rhombohedral TiTaC2 (space group #166)
functional: DFT-r2SCAN
formation energy from the elements: -0.90 eV per atom

alpha-potassium aluminum hydride
functional: DFT-r2SCAN
formation energy from the elements: -0.27 eV per atom
measured: formation enthalpy -183.7 kJ/mol (single crystal, 298 K)

tetragonal Cu2GeSb2S6 (space group #111)
functional: optB86b-vdW
formation energy from the elements: -0.24 eV per atom

rhombohedral Ni3TiO5 (space group #166)
functional: r2SCAN+U
formation energy from the elements: -1.91 eV per atom